Calculated properties

Li₅Mn₃Fe₂N₅ (Pmn2₁) by DFT-LDA (remark: the magnetic order is undecided) -> net spin moment 0.1 μB/atom